{"formula": "Ge1 Si5", "sg": "P-3m1", "case": "+1% uniaxial strain parallel to [0001]", "xc": "GFN1-xTB (tight binding)", "calculated smallest direct gap [eV]": 0.842}
{"formula": "Al5 Sb3 Se3", "sg": "Pmm2", "case": "+2.4% strain along the [010] axis, no transverse cell relaxation", "xc": "HSE", "calculated smallest direct gap [eV]": 1.458, "directional harmonic mean hole mass ⟨1/mh*⟩⁻¹ [m_e]": 0.280, "E(ε) − E(0) [meV atom⁻¹]": 4.003, "uniaxial stress (tension positive) [GPa]": 1.891}